Bi6S2Te7 (C2/m) (-4.5% biaxial strain in the (100) plane) was studied in evGW0@r²SCAN, where its calculated smallest direct gap equals 1.018 eV.

MgHg5S6 (C222) was studied in r²SCANh, where its calculated smallest direct gap equals 0.935 eV.

Within GW (G0W0@r²SCAN), Mg2Zn3Se5 (Imm2) is found to have a calculated smallest direct gap of 3.143 eV.

Within vdW-DF3-opt2, NaZnF3 (R3c) is found to have a calculated smallest direct gap of 3.808 eV.

Within hybrid DFT (HSE06), LiNb13O33 (C2/m) (+0.75% shear strain between [100] and [010]) (remark: doubtful: the cells may differ in a second way, such as a distortion that only some of them made, so their differences needn't come from the stated change) is found to have a calculated smallest direct gap of 3.764 eV, a hole mass (harmonic mean over directions) of 7.361 m_e and an energy relative to the unstrained cell of -0.120 meV/atom.

Within GW (G0W0@HSE06), ilmenite CdSnO3 (R-3) (+1.2% uniaxial strain along [1-100]) is found to have a calculated smallest direct gap of 3.147 eV. In the lab, unstrained CdSnO3 (ilmenite, R-3) shows a band gap of 3.07 eV.

Zr2SnS6 (P-3m1) (-1.2% biaxial strain in the (0001) plane) was studied in r²SCAN+D3(BJ), where its calculated smallest direct gap equals 1.859 eV.

In4AlP3Sb2 (Imm2) (at 8 GPa) was studied in hybrid DFT (HSE06), where its calculated smallest direct gap equals 1.126 eV.